First-principles data

La3Nb8O24(42-1) (C2/m) by r2SCAN → electron work function 4.6 eV
Zr3Si (P42/n), (510) surface by r2SCAN → electron work function 3.5 eV
Ti4C3N(01-18) (R-3m) by r2SCAN → electron work function 3.9 eV
orthorhombic platinum monogermanide(101) by r2SCAN → electron work function 5.0 eV
V5GaC2 (Immm), (015) surface by r2SCAN → electron work function 3.8 eV
YWN2(012) (Pnma) by r²SCAN+rVV10 → electron work function 3.8 eV
TbFeB(103) (Pnma) by r2SCAN → electron work function 3.6 eV
Fe5B2(101) (Cmmm) by r²SCAN+rVV10 → electron work function 5.0 eV
yttrium palladium borocarbide(101) (I4/mmm) by r2SCAN → electron work function 2.8 eV
Gd2PtAl6Si4(10-17) (R-3m) by r2SCAN → electron work function 3.8 eV
ZrNb2C2 (Immm), (001) surface by r2SCAN → electron work function 2.6 eV
Zr2Co (I4/mcm), (312) surface by r2SCAN → electron work function 3.8 eV
Hf2Pd3P3(101) (Pnma) by PBEsol → electron work function 4.7 eV
Ta2Si (I4/mcm), (001) surface by r2SCAN → electron work function 4.5 eV
Fe7Ni3(30-1) (C2/m) by r2SCAN → electron work function 4.8 eV
hafnium diantimonide(100) (P4/nmm) by r²SCAN+rVV10 → electron work function 4.9 eV
aluminum antimonide(20-23) (P63/mmc) by r²SCAN+rVV10 → electron work function 4.8 eV [lab value: AlSb (zincblende, F-43m): work function = 4.86 eV]
Hg4In5Te(10-2) (C2/m) by r²SCAN+rVV10 → electron work function 4.1 eV
YSc2S4(111) (Cmmm) by r2SCAN → electron work function 3.9 eV
CaTh4As5(010) (Immm) by r2SCAN → electron work function 2.9 eV
ReNi(101) (P4/mmm) by r2SCAN → electron work function 5.3 eV
Nb6AlSn(201) (Pm-3) by r2SCAN → electron work function 4.0 eV
Ca4Ni2RuC5(100) (C2), non-spin-polarized by r2SCAN → electron work function 2.0 eV
A15 Mo3Al (Pm-3n), (210) surface by r2SCAN → electron work function 4.4 eV